First-principles data

Calculations on electron attachment to an isolated VO(OH) molecule with dissociation into neutral VO and the OH⁻ anion with ωB97M-V//ωB97X-D3(BJ) (remark: not checked against measurements) yield a 0 K thermochemical threshold energy of 2.86 eV.

Calculations on the gas-phase electron–RuF₂Cl collision process yielding the RuFCl⁺ fragment ion, a neutral F atom and 2 free electrons with CCSD(T)//ωB97X-D3(BJ) (remark: not checked against measurements) yield a 0 K thermochemical threshold energy of 13.48 eV.